PBEsol run on PdIn2 [I4/mmm], (010) surface, 9.1 Å film (remark: doubtful) finished: density of states within about 0.2 eV of the Fermi level = 0.467 states/eV per atom